r2SCAN with HSE06 band edges run on monoclinic strontium gallate [P2₁, No. 4], La_Sr defect, site 2a at 0.2 0 0.04, in the growth that favours it most finished: formation energy at the VBM for charge state +1 = -3.24 eV, formation energy at the VBM for charge state 0 = 1.51 eV, formation energy at the VBM for charge state -1 = 6.31 eV